{"formula": "cubic Ge₃Pa₄", "sg": "I4̄3d, No. 220", "xc": "PBEsol", "net magnetization [Bohr magnetons per atom]": 0.0}
{"formula": "orthorhombic N₄Sc₃Zr", "sg": "Cmmm, No. 65", "xc": "r2SCAN+rVV10", "net magnetization [Bohr magnetons per atom]": 0.0}
{"formula": "rhombohedral C₂Pt₂Zr₃", "sg": "R3̄m, No. 166", "xc": "r²SCAN", "net magnetization [Bohr magnetons per atom]": 0.0}
{"formula": "Mg3Ga6As8", "sg": "Pmm2", "xc": "r²SCAN", "net magnetization [Bohr magnetons per atom]": 0.0}
{"formula": "hexagonal Mg₁₅Si", "sg": "P6̄m2, No. 187", "xc": "r²SCAN", "net magnetization [Bohr magnetons per atom]": 0.0}
{"formula": "hexagonal B₈Bi₃Hf₆Tl", "sg": "P6̄m2, No. 187", "xc": "r2SCAN+rVV10", "net magnetization [Bohr magnetons per atom]": 0.0}
{"formula": "Li2TlZn4AlS8", "sg": "P-42m", "xc": "r2SCAN+rVV10", "net magnetization [Bohr magnetons per atom]": 0.0}
{"formula": "orthorhombic BiHO₆Se₂", "sg": "Cmc2₁, No. 36", "xc": "r2SCAN+D4", "net magnetization [Bohr magnetons per atom]": 0.0}
{"formula": "LuZr2NiPt2Sn2Bi", "sg": "C2221", "xc": "r²SCAN", "net magnetization [Bohr magnetons per atom]": 0.0}
{"formula": "SrDy3Si4", "sg": "P21/m", "xc": "r²SCAN", "remark": "4f moments left out", "net magnetization [Bohr magnetons per atom]": 0.0}
{"formula": "orthorhombic GeHf₃Si₅", "sg": "Cmcm, No. 63", "xc": "r²SCAN", "net magnetization [Bohr magnetons per atom]": 0.0}
{"formula": "tetragonal Ga₂GeMgP₄", "sg": "I4̄, No. 82", "xc": "r2SCAN+rVV10", "net magnetization [Bohr magnetons per atom]": 0.0}
{"formula": "tetragonal NbTcTi", "sg": "I4mm, No. 107", "xc": "r²SCAN", "net magnetization [Bohr magnetons per atom]": 0.0}
{"formula": "Sc7Pd40BeSn8", "sg": "I4/mmm", "xc": "r²SCAN", "net magnetization [Bohr magnetons per atom]": 0.0}
{"formula": "CuGaAlO2(PO4)", "sg": "Cc", "xc": "HSE06", "net magnetization [Bohr magnetons per atom]": 0.0}
{"formula": "ZrTa2C3", "sg": "Immm", "xc": "r²SCAN", "net magnetization [Bohr magnetons per atom]": 0.0}